Simulation summary

CBrN [P4/nmm] was studied in HSE06+D3, where its m$_e$* equals 0.68 m₀.

Mg$_2$MoInO$_6$ [R3] was studied in LDA (remark: doubtful: it includes the strain energy of another functional's geometry), where its formation energy per atom equals -2.51 eV per atom.

Within LDA, MnNbZn$_6$ [P4/mmm] is found to have a magnetic moment of 0.25 μ_B/atom.

CoRuAs2 [P21/m] was studied in r2SCAN, where its density of states within about 0.2 eV of the Fermi energy equals 0.328 states/eV per atom.

Within TASK, Ti$_2$CoAl$_5$ [P4/mmm] (at 4.5 GPa) (remark: doubtful: the run may have ended in a false, metastable or unconverged electronic or spin state) is found to have a density of states within about 0.2 eV of the Fermi energy of 0.427 states/eV per atom, a spin polarization around the Fermi energy of -34.38 % and a max. atomic spin moment m$_s$ of 1.321 Bohr magnetons.

Within r2SCAN, A15 Cr3Pt [Pm-3n] (at 5 GPa) is found to have a density of states within about 0.2 eV of the Fermi energy of 1.371 states/eV per atom.

NpSb$_2$ [P4/nmm] was studied in LDA+SOC (remark: not the ground state), where its magnetic moment equals 0.88 μ_B/atom.

ordered Si$_{0.5}$Ge$_{0.5}$ [P$\bar{6}$m2] was studied in evGW0@r2SCAN, where its theoretical band-gap energy equals 1.02 eV. Experiment gives Si0.5Ge0.5 (alloy, amorphous) an optical gap of 1.45 eV (film, hydrogenated a-Si,Ge:H, about 50 at.% Ge, glow discharge, Tauc plot).

Within DD-r2SCANH, SrCaY4O8 [#38] (+1.2% biaxial strain in the (001) plane) is found to have a theoretical band-gap energy of 5.78 eV.

LaRh$_2$Si$_2$ [I4/mmm] was studied in AM05, where its density of states within about 0.4 eV of the Fermi energy equals 0.527 states/eV per atom.

Within RS-DDH, FeC$_6$Sn$_2$N$_6$ [P$\bar{3}$] is found to have a theoretical minimum vertical band gap of 5.398 eV.

In$_4$BP$_5$ [I$\bar{4}$m2] was studied in r2SCAN, where its orientationally averaged effective hole mass (harmonic average) equals 0.177 m₀, its arithmetic mean of the Voigt and Reuss shear moduli equals 34.95 GPa, its Young's modulus (Voigt–Reuss–Hill average) equals 91.09 GPa, its second-order elastic constant C$_{11}$ equals 129.8 GPa and its second-order elastic constant C$_{12}$ equals 35.19 GPa.